Computed values

Task: estimate the r2SCAN+D3(BJ) result for the point defect F_O in As1 Bi1 Ca4 O1 [I4mm] (sublattice concentration 1/5).
Answer: energy of substitution 1.12 eV